* PtSeS/MoSTe vdW heterojunction: HSE06 with r²SCAN's spin-orbit shift (remark: unreliable, as it has next to no gap) calculated E_g(bottom layer) 1.49 eV, calculated E_g(top layer) 2.11 eV